Computed values

[r2SCAN+rVV10] monoclinic Na6AsPS8 (Pm, No. 6), +1% [001] uniaxial strain (remark: doubtful): directionally averaged hole effective mass (harmonic mean) = 4.839 m_0
[mTASK] cubic YPS (Fd-3m, No. 227), under uniaxial strain of +1% in the [110] direction, other dimensions fixed (remark: doubtful): directionally averaged hole effective mass (harmonic mean) = 1.589 m_0
[PBEsol+U] orthorhombic Al2Ga2ZnMgO8 (Imm2, No. 44), (001) biaxial strain, ε = -1.5% (remark: doubtful): directionally averaged hole effective mass (harmonic mean) = 1.918 m_0
[r2SCAN+D3(BJ)] triclinic C4H5N3Se5 (P-1, No. 2): directionally averaged hole effective mass (harmonic mean) = 1.251 m_0